Simulation summary

Calculations on the Mn₂AlSi (100) surface in I4/mmm (film 3.7 angstroms in thickness) with HISS yield a magnetization M of 1.94 Bohr magnetons per atom.

Calculations on CsGdTe₄ in P4/nbm with HISS yield a magnetization M of 1.17 Bohr magnetons per atom.

With HISS, we obtain for the Fe₂CoPt₃ (110) surface in P2/m (film 9.2 angstroms in thickness) a magnetization M of 1.71 Bohr magnetons per atom.

With PBEsol, we obtain for CrIrCo2 in Cmcm a magnetization M of 0.14 Bohr magnetons per atom.

With r2SCAN, we obtain for the Hf₄MnRh₃ (110) surface in P4/mmm (film 6.8 angstroms in thickness) a magnetization M of 0.35 Bohr magnetons per atom.

Calculations on the (0001) surface of CmCl3 in P63/m (8.2 Å film) with optPBE-vdW yield a magnetization M of 1.75 Bohr magnetons per atom.

With HSEsol, we obtain for the MnCoGa (110) surface in I4mm (film 4.2 angstroms in thickness) a magnetization M of 1.80 Bohr magnetons per atom.

With HSE06, we obtain for RbCoBiCl6 in P312 a magnetization M of 0.33 Bohr magnetons per atom.